{"formula": "Hf2AlN MAX phase", "sg": "P6_3/mmc", "case": "Al_Hf^{0} defect, 32-atom simulation cell", "xc": "DFT-r2SCAN", "DOS within ~0.4 eV of EF [states/eV per atom]": 0.319}
{"formula": "trigonal Ir2Al3", "sg": "P-3m1", "xc": "optB88-vdW", "DOS within ~0.4 eV of EF [states/eV per atom]": 0.485}
{"formula": "trigonal Ba2Pt4InSn", "sg": "P-3m1", "case": "Sn_Pt^{0} defect (next to 3 Pt and 3 Sn), 32-atom simulation cell", "xc": "r2SCAN+SOC", "DOS within ~0.4 eV of EF [states/eV per atom]": 0.416}
{"formula": "tetragonal Ag3Cu4", "sg": "I4/mmm", "case": "Pt_Ag defect (12-fold site), 1/15 substitution", "xc": "HSEsol", "DOS within ~0.4 eV of EF [states/eV per atom]": 0.225}
{"formula": "cubic Laves phase NbCr2", "case": "Ir_Nb defect, 1/8 substitution", "xc": "DFT-HSE06", "DOS within ~0.4 eV of EF [states/eV per atom]": 0.610}
{"formula": "triclinic MnPdNi4", "sg": "P-1", "xc": "DFT-r2SCAN", "DOS within ~0.4 eV of EF [states/eV per atom]": 0.793, "spin polarization near the Fermi level [%]": -58.97, "largest local spin magnetic moment μ_spin [μB]": 3.734}
{"formula": "rhombohedral PtTe", "sg": "R-3m", "xc": "r2SCAN+rVV10", "DOS within ~0.4 eV of EF [states/eV per atom]": 0.432}
{"formula": "cubic V2MoCo", "sg": "Fm-3m", "case": "Va_Mo^{0} defect, 32-atom simulation cell", "xc": "DFT-r2SCAN", "DOS within ~0.4 eV of EF [states/eV per atom]": 0.818, "spin polarization near the Fermi level [%]": 39.97, "net spin magnetization integrated over the cell [μB]": 8.347, "largest local spin magnetic moment μ_spin [μB]": 1.515}